formula; system; functional; remark; result
bare α-Al2O3(0001); "surface O atom (bonded to 2 Al, and to Si of the adsorbate; 0.3 Å above the adsorbate-free surface's top heavy atom) beside intact adsorbed SiH3Cl, coverage 0.73 per nm²"; PBEsol ΔSCF on r2SCAN+rVV10 geometries; "its lab check passed, but had no case like this; partly dissociated, with a bond stretched by over 18%; at best metastable, as a reacted form is lower; a bond of the surface opens"; "BE(O 1s) relative to E_vac of the surface prior to adsorption (single-line experimental calibration) 537.41 eV; ΔEB(O 1s) relative to the substrate line 1.94 eV"
hydroxylated monoclinic HfO2(-111), with 2.3 terminal OH and 2.3 bridging OH per nm²; "surface O atom (bonded to Hf, and to Si of the adsorbate; accepting an H bond from O; level with the adsorbate-free surface's top heavy atom) beside the adsorbed product of the step O-H* + SiH2(NEt2)2 → O-SiH2(NEt2)* + HNEt2, coverage 0.76 per nm²"; PBEsol ΔSCF on r2SCAN+rVV10 geometries; "its lab check passed, but had no case like this; the product may have lower forms"; "BE(O 1s) relative to E_vac of the surface prior to adsorption (single-line experimental calibration) 535.70 eV; ΔEB(O 1s) relative to the substrate line 0.35 eV"
H/Si(110) (1 ML, one H on each top Si); O atom (bonded to 2 Si of the surface) of reacted N2O (split into N2 (with no bond to the surface) and O (on Si)), adsorbed at an areal density of 0.80/nm²; HSE06 ΔSCF on r2SCAN+rVV10 geometries; other products may be lower; BE(O 1s) relative to E_vac of the surface prior to adsorption (single-line experimental calibration) 535.87 eV
hydroxylated hexagonal La2O3(0001), with 10.0 OH per nm²; "surface O atom (bonded to 5 La; 3.3 Å below the adsorbate-free surface's top heavy atom) beside the adsorbed product of the step O-Zr(NEtMe)3* + H2O → O-Zr(NEtMe)2(OH)* + HNEtMe (earlier: Zr(NEtMe)4 binds at O-H and loses NEtMe as HNEtMe), coverage 0.83 per nm²"; r2SCAN ΔSCF on r2SCAN+rVV10 geometries; "its lab check passed, but had no case like this; one of several forms of this termination; the surface is metastable, as it has a lower form; the product may have lower forms; a little less sure, as it converged slowly"; BE(O 1s) relative to E_vac of the surface prior to adsorption (single-line experimental calibration) 531.66 eV